Simulation summary

[r2SCAN+rVV10] Pt₃Se₄ (space group R-3m): lattice constant a = 3.741 Å, lattice constant c = 34.62 Å
[r2SCAN meta-GGA] Ga₆Al₂NP₇ (space group Pm): lattice constant a = 9.238 Å, lattice constant b = 3.786 Å, lattice constant c = 9.252 Å
[r2SCAN meta-GGA] MoAl₅ (space group C2/c), lead on the molybdenum site, on 1 of 6 sublattice sites: lattice constant a = 8.560 Å, lattice constant b = 4.939 Å, lattice constant c = 9.377 Å, mean distance from the doped site to its 12 nearest neighbours = 2.926 Å, change in volume per atom = 3.793 %
[r2SCAN meta-GGA] Be₃CdZn₂Te₆ (space group P3m1), bromine on the tellurium site (site 2 of 6), on 1 of 24 sublattice sites: lattice constant a = 4.185 Å, lattice constant c = 21.02 Å, mean distance from the doped site to its 4 nearest neighbours = 2.644 Å, change in volume per atom = -0.092 %
[r2SCAN meta-GGA] Föppl-structure lithium peroxide, calcium on the lithium site (site 1 of 2), on 1 of 36 sublattice sites: lattice constant a = 3.129 Å, lattice constant c = 7.768 Å, mean distance from the doped site to its 6 nearest neighbours = 2.246 Å, change in volume per atom = 3.442 %
[r2SCAN meta-GGA] Ba₂Al₇Ge (space group P-4m2), tin on the aluminum site (site 3 of 5), on 1 of 28 sublattice sites: lattice constant a = 4.656 Å, lattice constant c = 11.01 Å, mean distance from the doped site to its 4 nearest neighbours = 2.762 Å, change in volume per atom = 0.962 %
[r2SCAN meta-GGA] KSn₂Se₄ (space group P1), bromine on the selenium site (site 2 of 5), on 1 of 16 sublattice sites: lattice constant a = 6.553 Å, lattice constant b = 7.717 Å, lattice constant c = 10.05 Å, mean distance from the doped site to its 2 nearest neighbours = 2.833 Å, change in volume per atom = 1.479 %
[r2SCAN meta-GGA] Ni₅GeSi (space group P4/mmm), tin on the germanium site, on 1 of 4 sublattice sites: lattice constant a = 3.644 Å, lattice constant c = 6.165 Å, mean distance from the doped site to its 12 nearest neighbours = 2.591 Å, change in volume per atom = 1.923 %